Calculated properties

Task: estimate the ωB97M-V//ωB97X-D3(BJ) result for gaseous V(NtBu)Cl3 (name: (tert-butylimido)trichlorovanadium).
Answer: Cl 3p share of the orbital emptied by vertical ionization 37 %, N 2p share of the orbital emptied by vertical ionization 35 %, V 3d share of the orbital emptied by vertical ionization 14 %, C 2p share of the orbital emptied by vertical ionization 11 % and root-mean-square radius of the orbital emptied by vertical ionization 2.1 Å